{"formula": "MnTi2S4", "sg": "C2/m, #12", "xc": "PET-OMat-S (machine-learned potential)", "formation energy [eV/atom]": -1.21}
{"formula": "ScGaAl8N10", "sg": "C2/m, #12", "xc": "PET-OMat-S (machine-learned potential)", "formation energy [eV/atom]": -1.19}
{"formula": "NaLiRaSnSe4", "sg": "I-4, #82", "xc": "PBEsol", "formation energy [eV/atom]": -1.12}
{"formula": "Ti6CrMn5", "sg": "Cmmm, #65", "xc": "PBEsol", "formation energy [eV/atom]": -0.22}